Calculated properties

We ran r²SCAN on Cs2Ru8Ir4Al7Ge3Si2 [I4/mmm] and found that its formation energy per atom is -0.63 eV/atom.